First-principles data

1. AgHfF6 in Fm-3m, cubic: r2SCAN and HSE06 (remark: has imaginary modes) ε∞ 2.16, refractive index 1.47, optical birefringence 0.000, sub-gap reflectivity R 0.036, electronic polarizability 9.87 Å³ per formula unit, highest polar LO phonon frequency 618 cm⁻¹
2. wurtzite BeTe: DFT-HSE06 ε∞ 6.73, refractive index 2.60, optical birefringence 0.035, sub-gap reflectivity R 0.197, electronic polarizability 7.10 Å³ per formula unit; vs measured: BeTe (F-43m): refractive index 2.65 (at 589 nm); BeTe (zinc blende, F-43m): electronic permittivity 7 (298 K, infrared reflection)
3. BaAl4As2O12 in I4/m, tetragonal: DFT-HSE06 ε∞ 3.25, refractive index 1.80, optical birefringence 0.027, sub-gap reflectivity R 0.082, electronic polarizability 20.2 Å³ per formula unit
4. otavite (CdCO3) in R-3c: DFT-r2SCAN ε∞ 3.13, lattice contribution to the static dielectric constant 6.62, refractive index 1.77, optical birefringence 0.221, sub-gap reflectivity R 0.077, electronic polarizability 5.70 Å³ per formula unit; vs measured: refractive index 1.828 (calcite type, at 589 nm, in the basal plane)
5. BaO3 in Aea2, orthorhombic: DFT-HSE06 ε∞ 2.80, refractive index 1.67, optical birefringence 0.090, sub-gap reflectivity R 0.064, electronic polarizability 6.01 Å³ per formula unit
6. In3AlP4 in P-43m, cubic: DFT-r2SCAN ε∞ 8.91, lattice contribution to the static dielectric constant 2.78, refractive index 2.99, optical birefringence 0.000, sub-gap reflectivity R 0.248, electronic polarizability 33.7 Å³ per formula unit
7. PtS2 in P63mc, hexagonal: r2SCAN and r2SCAN+rVV10 ε∞ 12.5, lattice contribution to the static dielectric constant 0.99, refractive index 3.53, optical birefringence 1.124, sub-gap reflectivity R 0.312, electronic polarizability 11.0 Å³ per formula unit
8. AgBi2Se3F in P21/m: DFT-HSE06 ε∞ 13.1, refractive index 3.61, optical birefringence 0.791, sub-gap reflectivity R 0.321, electronic polarizability 33.1 Å³ per formula unit
9. B8O in Cm, monoclinic: DFT-r2SCAN ε∞ 6.35, lattice contribution to the static dielectric constant 0.63, refractive index 2.52, optical birefringence 0.030, sub-gap reflectivity R 0.186, electronic polarizability 10.1 Å³ per formula unit
10. BaEr2Si3O10 in P21/m: DFT-r2SCAN ε∞ 3.05, lattice contribution to the static dielectric constant 6.62, refractive index 1.75, optical birefringence 0.026, sub-gap reflectivity R 0.074, electronic polarizability 20.7 Å³ per formula unit
11. AgIn4AlTe8 in P-42m: r2SCAN and r2SCAN+rVV10 ε∞ 8.90, lattice contribution to the static dielectric constant 3.04, refractive index 2.98, optical birefringence 0.019, sub-gap reflectivity R 0.248, electronic polarizability 83.1 Å³ per formula unit
12. ScZrTaO6 in P42nm, tetragonal: DFT-r2SCAN ε∞ 4.77, lattice contribution to the static dielectric constant 30.2, refractive index 2.18, optical birefringence 0.120, sub-gap reflectivity R 0.138, electronic polarizability 14.6 Å³ per formula unit